PET-OMat-S (machine-learned potential) run on triclinic Hg1 Pb2 Sn3 Te6 [P-1], neutral Sn_Te center (next to 2 Hg, 1 Pb and 3 Sn), 36-site supercell, all Δμ = 0 relative to the elemental phases finished: defect formation enthalpy ΔHf = 0.69 eV